wurtzite AlN in P63mc, Al-site Ag (Ag_Al), charge +1, 3 unpaired electrons; PBEsol (partly with r²SCAN force constants) + T-matrix (remark: not checked against measurements; the defect's scattering is probably a little low; a charged defect's resonance can depend on the cell's size; leaves out scattering by the defect's spin or reorientation; from a small supercell, whose images affect the defect strongly); ν_res, lowest resonant scattering frequency of phonons, sharp or broad, from phase shifts: 3.1 THz
wurtzite GaN in P63mc, Ga-site Al (Al_Ga), neutral; PBEsol (partly with r²SCAN force constants) + T-matrix (remark: not checked against measurements); ν_res, lowest resonant scattering frequency of phonons, sharp or broad, from phase shifts: 7.3 THz
zinc blende GaAs in F-43m, W interstitial (W_i), neutral; HSE06 (partly with r²SCAN force constants) + T-matrix (remark: not checked against measurements; from a small supercell, whose images affect the defect strongly); ν_res, lowest resonant scattering frequency of phonons, sharp or broad, from phase shifts: 1.9 THz
α-Ge, Ni interstitial (Ni_i), neutral; r²SCAN + T-matrix (remark: not checked against measurements; rough, as an atom is too loosely held to be harmonic); ν_res, lowest resonant scattering frequency of phonons, sharp or broad, from phase shifts: 1.5 THz
Ga1 In1 O4 Zn1 in R3m, In-site As (As_In), ordered model, neutral; HSE06 (partly with r²SCAN force constants) + T-matrix (remark: not checked against measurements; the real, disordered material conducts heat much less well); ν_res, lowest resonant scattering frequency of phonons, sharp or broad, from phase shifts: 2.7 THz
wurtzite BeO in P63mc, O-site P (P_O), charge -1; r²SCAN + T-matrix (remark: not checked against measurements; the defect's scattering is probably a little low; a charged defect's resonance can depend on the cell's size; the change in the bonds probably reaches beyond the atoms calculated); ν_res, lowest resonant scattering frequency of phonons, sharp or broad, from phase shifts: 7.7 THz
Mg1 O1 in Fm-3m, Mg-site Sc (Sc_Mg), charge +1; HSE06 (partly with r²SCAN force constants) + T-matrix (remark: not checked against measurements; the defect's scattering is probably a little low; a charged defect's resonance can depend on the cell's size); ν_res, lowest resonant scattering frequency of phonons, sharp or broad, from phase shifts: 11 THz
wurtzite InN, O interstitial (O_i), charge +1, 1 unpaired electron; PBEsol (partly with r²SCAN force constants) + T-matrix (remark: not checked against measurements; the defect's scattering is probably a little low; a charged defect's resonance can depend on the cell's size; leaves out scattering by the defect's spin or reorientation; from a small supercell, whose images affect the defect strongly; the host's gap nearly or wholly closes in this functional; rough, as an atom is too loosely held to be harmonic); ν_res, lowest resonant scattering frequency of phonons, sharp or broad, from phase shifts: 2.0 THz
3C-SiC in F-43m, C-site Na (Na_C), charge +3, Na relaxed off the site; r²SCAN + T-matrix (remark: not checked against measurements; the defect's scattering is probably a little low; a charged defect's resonance can depend on the cell's size; rough, as an atom is too loosely held to be harmonic); ν_res, lowest resonant scattering frequency of phonons, sharp or broad, from phase shifts: 1.9 THz
monoclinic HfO2 in P21/c, interstitial As, charge +3; PBEsol (partly with r²SCAN force constants) + T-matrix (remark: not checked against measurements; the defect's scattering is probably a little low; a charged defect's resonance can depend on the cell's size; the host's anharmonic force constants fit less well than usual); ν_res, lowest resonant scattering frequency of phonons, sharp or broad, from phase shifts: 3.0 THz
beta-Si3N4 in P63/m, N-site Se (Se_N), 2c (on the threefold axis) N site, charge +1; HSE06 (partly with r²SCAN force constants) + T-matrix (remark: not checked against measurements; the defect's scattering is probably a little low; a charged defect's resonance can depend on the cell's size; this method makes the pure crystal's conductivity far too high); ν_res, lowest resonant scattering frequency of phonons, sharp or broad, from phase shifts: 3.6 THz
c-BN, B-site Ni (Ni_B), neutral, 3 unpaired electrons; HSE06 (partly with r²SCAN force constants) + T-matrix (remark: not checked against measurements; leaves out scattering by the defect's spin or reorientation; from a small supercell, whose images affect the defect strongly); ν_res, lowest resonant scattering frequency of phonons, sharp or broad, from phase shifts: 7.4 THz
alpha-Al2O3 in R-3c, Br on O's site, charge +1; HSE06 (partly with r²SCAN force constants) + T-matrix (remark: not checked against measurements; the defect's scattering is probably a little low; a charged defect's resonance can depend on the cell's size); ν_res, lowest resonant scattering frequency of phonons, sharp or broad, from phase shifts: 4.0 THz
zinc blende BP, B-site La (La_B), neutral, La relaxed off the site; PBEsol (partly with r²SCAN force constants) + T-matrix (remark: not checked against measurements; from a small supercell, whose images affect the defect strongly; the force constants are rough); ν_res, lowest resonant scattering frequency of phonons, sharp or broad, from phase shifts: 1.5 THz